pre-perovskite PTO (I4/m) by DFT-r2SCAN => E_above_hull 5 meV atom⁻¹, atomization energy per atom 5.74 eV per atom, mass density 6.84 g/cm³, formation energy per atom including spin-orbit coupling -2.480 eV per atom; vs measured: PbTiO3 (macedonite, P4mm): formation enthalpy -1198.7 kJ/mol (298.15 K); PbTiO3 (macedonite, tetragonal, P4mm): density 7.82 g/cm³ (natural mineral)
SrSnS3 (Pnma), v(Sr) center by r2SCAN with HSE06 band edges (remark: further charges may be stable) => (+4/+2) charge transition level above the VBM 0.26 eV, (+4/+2) charge transition level below the CBM 1.34 eV, (+2/0) charge transition level above the VBM 0.51 eV, (+2/0) charge transition level below the CBM 1.10 eV, (0/−2) charge transition level above the VBM 0.91 eV, (0/−2) charge transition level below the CBM 0.70 eV
smithsonite (ZnCO3) (R-3c), (10-14) surface, ending in O over ZnCO, from the bulk band edges by DFT-r2SCAN => CBM depth below vacuum 2.93 eV
PZO (110) (I4/mcm), O termination above Zr2O2, from the bulk band edges by DFT-HSE06 => VBM depth below vacuum 5.47 eV
CaNiGe2 (100) (Cmcm), CaNiGe2 termination above CaNiGe2 by DFT-r2SCAN => vacuum work function 3.75 eV
MnSb2O4 (210) (P4_2/mbc), half a plane of Mn termination above SbO2 by r2SCAN+U => Δz of surface Mn (positive away from the slab center) -0.62 angstrom
wurtzite zinc oxide (P6_3mc), Ag(Zn) center by DD-RSH-CAM => zero-phonon energy for electron capture at a centre of charge 0 1.88 eV, Franck-Condon shift d_FC for capture of an electron by a center of charge 0 0.87 eV, mean phonon energy of the q → q − 1 electron-capture transition with q = 0 63 meV, lower bound on the electron–phonon coupling strength (Huang–Rhys S) for electron capture at defect charge 0 13.8, classical electron capture barrier for charge state 0 0.29 eV, photoluminescence peak energy for radiative recombination of a conduction-band electron with the defect in charge state 0 1.01 eV
Zr0.63Te0.37Se2 (P-3m1), random alloy by r2SCAN+rVV10 => atomic volume 26.6 Å³/atom
orthorhombic BaSi2 (Pnma), P on Si's site, site 4c at 0.2 0.25 0.47, in the growth that favours it most by r2SCAN with HSE06 band edges (remark: further charges may be stable) => defect formation energy at mid-gap 0.60 eV
vanadium pentafluoride (101) (Pnma), 3 F termination above V (out of VF), 2 F, 2 F, F (out of VF), VF2 and F by r2SCAN+rVV10 => directionally averaged tensile surface stress 0.0 N/m
BaPt (10-11) (P6_3/mmc), Ba termination above Pt by DFT-r2SCAN => vacuum work function 2.32 eV
Cu2CdGeSe2S2 (Fmm2), F on S's site by DFT-HSE06 => (+1/−1) charge transition level above the VBM 1.05 eV, (+1/−1) charge transition level below the CBM 0.17 eV
AgInGeTe4 (I-4), In(Ge) center, in the growth regime where the defect forms most readily by r2SCAN+rVV10 with HSE06 band edges => E_f(q = 0, E_F = E_VBM) 0.86 eV, E_f(q = -1, E_F = E_VBM) 0.89 eV
Sr4RhO6 (R-3c) by DFT-r2SCAN => shortest Rh–O bond length 2.05 angstrom, shortest Sr–O bond length 2.45 angstrom
KSi2P3 (C2/c), Ge on P's site, site 8f at 0.13 0.19 0.32 by r2SCAN with HSE06 band edges => number of unpaired electrons in the +1 charge state 0.00, number of unpaired electrons in the 0 charge state 1, number of unpaired electrons in the -1 charge state 0.00
TaxHf1−xAl3 (x = 0.25) (I4/mmm), random substitutional alloy by DFT-r2SCAN => ΔE_f -0.41 eV per atom
Y3Ni6Ga2 (Im-3m), (110) surface, ending in 2 Y over 5 Ni by DFT-r2SCAN => vacuum work function 3.20 eV
Hf2N2S (P-3m1), N vacancy by DFT-HSE06 (remark: further charges may be stable) => (+3/+2) charge transition level above the VBM 0.44 eV, (+3/+2) charge transition level below the CBM 1.33 eV, (+2/+1) charge transition level above the VBM 0.59 eV, (+2/+1) charge transition level below the CBM 1.17 eV, (+1/0) charge transition level above the VBM 1.75 eV, (+1/0) charge transition level below the CBM 0.01 eV
LuNixCo1−xO3 (x = 0.75) (Pnma), random substitutional alloy by r2SCAN+U => atomic volume 10.2 Å³/atom
MgSn2O5 (Cmcm), H(i) center by DFT-HSE06 => (+1/0) charge transition level above the VBM 3.55 eV, (+1/0) charge transition level below the CBM 0.05 eV
Al2BiAs (I-42d), (101) surface, ending in half a plane of Al over Bi by r2SCAN+rVV10 => Δz of surface Al (positive away from the slab center) -1.94 angstrom
rutile germania (P4_2/mnm), Sb(Ge)–Sb(Ge) center by DFT-HSE06 => total spin moment for q = +2 0 Bohr magnetons
Ag3Sn (Imm2), (011) surface, ending in Ag over Ag and Sn by DFT-r2SCAN => vacuum work function 4.39 eV
cubic indium(III) oxide, Ge(In)–F(O) center by PBE0 => pair binding energy for F(O) (q = +1) + Ge(In) (q = +1) → (F(O)–Ge(In)) (q = +2) (positive means attraction) -0.22 eV